Simulation summary

An O atom (bonded to 3 In at 2.01 to 2.03 Å) in amorphous ternary oxide containing indium and gallium in a mole ratio of 2 to 1 (defect-free, quenched sample 6) was studied in r²SCAN with semicore states (remark: such values missed their lab check; a learned potential made the glass), where its ¹⁷O C_Q equals 5.31 MHz. Within r²SCAN with semicore states, an O atom (bonded to 2 Ga and 1 Zn at 1.81 to 1.96 Å) in amorphous ternary oxide containing gallium and zinc in a mole ratio of 2 to 1 (defect-free, quenched sample 3) (remark: such values missed their lab check; a learned potential made the glass) is found to have a ¹⁷O C_Q of 4.88 MHz.